DFT results

## pristine monoclinic ZrO2(-111), surface Zr atom (bonded to 6 O, and to F of the adsorbate; 1.3 Å below the adsorbate-free surface's top heavy atom) beside reacted HF (split into F (on Zr) and H (on O)), coverage 0.75 per nm²
PBEsol ΔSCF on r2SCAN+rVV10 geometries results
remark: its lab check passed, but had no case like this; its calibration, in a metal, may not carry over; other products may be lower; less sure for a transition metal in a compound
BE(Zr 3d5/2) relative to E_vac of the surface prior to adsorption (single-line experimental calibration): 186.56 eV